First-principles data

At the r²SCAN level, Al1 Cu3 Te4 (space group P-43m) shows a Cu 3d PDOS at E_F (states/eV/Cu atom) of 0.42, an Al 3p PDOS at E_F (states/eV/Al atom) of 0.018, a Te 5s PDOS at E_F (states/eV/Te atom) of 0.007 and a Te 5p PDOS at E_F (states/eV/Te atom) of 0.91.

At the r²SCAN level, Ag1 Au3 Mg5 (space group P6_3/mcm) shows an Ag 4d PDOS at E_F (states/eV/Ag atom) of 0.022 and an Au 5d PDOS at E_F (states/eV/Au atom) of 0.032.